The reaction O-H* + O-ZnEt* → (O)2Zn* + C2H6 (later ligand exchange; following O-H* + ZnEt2 → O-ZnEt* + C2H6; the grafted Zn is bonded to one O and one OH of the surface) on hydroxylated rutile SnO<sub>2</sub>(110) with 4.7 terminal OH and 4.7 bridging OH per nm² (1.29 nm² cell) was studied in r²SCAN+rVV10 (remark: sensitive to the slab's thickness), where its d(H–C) at the TS (bond formed) equals 1.43 Å, its d(Zn–O) at the TS (bond formed) equals 2.72 Å, its transition-state interatomic distance of the O–H bond broken in the reaction equals 1.23 Å, its transition-state interatomic distance of the Zn–C bond broken in the reaction equals 2.09 Å and its lower bound on ν<sub>imag</sub> at the transition state equals 1153 cm-1.